r2SCAN on r2SCAN+rVV10 geometries run on Mo(110) surface with a 1/2 ML (2×1) oxygen overlayer in threefold sites, reacted Ta(NMe2)5 (split into C8H24N4Ta (on Mo and O) and C2H6N (on Mo)), θ = 0.89 nm⁻² (remark: other products may be lower) finished: WF after adsorption = 2.99 eV
PBEsol on HSE06 geometries run on Si, boron at a substitutional site complexed with gold at a substitutional site, charge +1, spin 1/2, about C3v symmetry, nucleus: B with 3 Si at 2.06 Å and 1 Au at 2.23 Å, part of the defect and with the most spin (remark: sensitive to the k-mesh) finished: isotropic component of the boron-11 hyperfine interaction = 13.9 MHz, b(¹¹B) (A∥ = a + 2b) = 11.6 MHz, ¹¹B quadrupolar coupling constant CQ = 0.44 MHz, Voronoi spin population of the atom = 0.195 electrons
HSE06-D3//r2SCAN+rVV10 run on HCl adsorption on GaN(0001) covered by OH on 0.75 and H2O on 0.25 of the top Ga atoms, molecular adsorbate, areal density 0.95 nm⁻² (remark: not checked against measurements; the slab has an unscreened polarization field; the surface is metastable, as it has a lower form; at best metastable, as a reacted form is lower in r2SCAN+rVV10) finished: adsorption energy E_ads (negative = exothermic) = -0.47 eV
HSE06-D3(BJ)//r2SCAN+rVV10 run on unpassivated a-InGaZnO4 surface, reaction NH3 → NH2* + H* (dissociative adsorption), cell area 1.16 nm² (remark: r2SCAN+rVV10 missed its lab check on barriers; one patch of a glass that a learned potential made) finished: Ea (from the adsorbed state) = 0.81 eV, energy of the transition state with respect to the infinitely separated reactants = -0.79 eV, reverse activation energy = 0.61 eV
LAK on r2SCAN geometries run on a-InGaZnO (In:Ga:Zn = 4:1:1), O atom (neighbours Zn at 1.93 Å (which has 4 O), Zn at 1.95 Å (5 O), In at 2.08 Å (5 O); 2.64 Å from the defect) at interstitial H (charge -1; as H on metal; nearest metals In at 1.8 Å, In at 1.9 Å, Zn at 3.1 Å, In at 3.3 Å and Ga at 3.3 Å) (remark: such values missed their lab check; a learned potential made the glass; usually not the lowest form at this charge) finished: ¹⁷O C_Q = 3.53 MHz, electric field gradient asymmetry parameter = 0.83
scalar-relativistic PBE0 run on single gas-phase pair of neutral As and Mo atoms, energies in the center-of-mass system, collision at zero impact parameter, lowest state found (remark: not checked against measurements) finished: classical turning point at 1000 eV = 0.621 Å, classical turning point at 3000 eV = 0.4465 Å
DFT-PBEsol run on hexagonal Co [P6_3/mmc], silicon atoms randomly occupying cobalt lattice sites, defect-to-lattice-site ratio 12.0:100, initial spin moments aligned parallel finished: crystallographic density Dx = 8.91 g cm⁻³, ΔV/V0 vs. the defect-free crystal with equal site count (uncertainty ≥ 0.5 percentage points) = 0.0 %
r2SCAN on r2SCAN+rVV10 geometries run on a-HfO2 functionalized with OH at 6.7 groups/nm², O atom (bonded to H and O; accepting an H bond from O, donating an H bond to O) of intact adsorbed H2O2, θ = 0.84 nm⁻² (remark: one small patch, and a learned potential made the glass) finished: net Bader charge of the oxygen atom in the ground state = -0.69 e
r2SCAN on r2SCAN+rVV10 geometries run on ZrSiO4 with an amorphous structure, reaction Zr-O + H2O → Zr-OH + H-O of one molecule with one Zr-O bond, mean value for 3 representative bonds (remark: barely checked against measurements; a learned potential made the glass; probably about 0.2 eV too low, to judge by coupled cluster on molecules; the search is unsure in glasses with a metal; at some sites the attacked bond doesn't fully break; at some sites a higher saddle may lie on the way; at some sites it includes a lasting rearrangement of the glass) finished: ETS (vs. free gas + empty glass) = 1.42 eV
r2SCAN+rVV10 run on monoclinic ZrO2, space group P21/c, with La on 6.25% and Nb on 6.25% of cation sites, +2% biaxial strain relative to the polar phase's (001) plane, lowest-energy orientation for this phase, one Zr28La2Nb2O64 SQS cell (remark: not checked against measurements) finished: shortest cell edge in the pseudocubic setting = 5.179 Å, intermediate pseudocubic lattice constant = 5.199 Å, longest pseudocubic lattice parameter = 5.399 Å
r2SCAN + SOC + Boltzmann transport with a constant relaxation time run on tetragonal Li4RhH4 (lithium rhodium hydride) [I4/m], r2SCAN-relaxed structure (remark: the same calculation in r2SCAN missed its lab check on Hall coefficients for a constant mean free path; a component's sign depends on the scattering that is assumed) finished: ordinary Hall effect (OHE) coefficient in a weak a-axis magnetic field at 295 K (negative for electrons) = 0.290 ×10⁻¹⁰ m³/C, ordinary weak-field Hall coefficient at 295 K with the field along the c axis (negative for electron-like carriers) = -7.55 ×10⁻¹⁰ m³/C, directionally averaged low-field Hall coefficient R0 at T = 295 K = -2.32 ×10⁻¹⁰ m³/C
r2SCAN+rVV10 run on Si22C22O33H66 supercell representing low-k OSG (SiCOH) with one terminal methyl per Si, reaction Si-O + HCl → Si-Cl + H-O of one molecule with one Si-O bond, attack on Si bonded to 3 O and 1 C, cleaving one typical 1.63 Å bond to O that bridges 2 Si at 133° (remark: the glass is a bond-switching model; rough, as the saddle's unstable mode wasn't resolved) finished: ZPE correction to the barrier measured from the separated reactants (free gas and empty glass) = 0.11 eV
scalar-relativistic ωB97M-V run on single gas-phase pair of neutral I and Os atoms, energies in the center-of-mass system, collision at zero impact parameter, lowest state found (remark: not checked against measurements) finished: classical turning point at 300 eV = 1.016 Å, classical turning point at 1000 eV = 0.760 Å, classical turning point at 3000 eV = 0.560 Å
r2SCAN+rVV10//rev-vdW-DF2 run on reaction Ru(Me-amd)2(CO)2* → Ru(Me-amd)(CO)2* + Me-amd* on Ru(10-11), Me-amd: N,N'-dimethylacetamidinate (remark: this method puts whole depositions too far uphill) finished: ΔE of reaction with adsorbates at infinite separation = -1.27 eV
B2GP-PLYP-D3(BJ)//ωB97X-D3(BJ) run on gas-phase DEA channel NbF5(CO) + e⁻ → NbF5⁻ + CO (remark: not checked against measurements) finished: thermochemical threshold Eth(0 K) = -1.49 eV
DFT-PBEsol run on BN [F-43m], interstitial Mg, charge +2 (remark: from a small supercell, whose images affect the defect strongly) finished: isotropic on-site force constant of Mg = 47.8 eV/Å²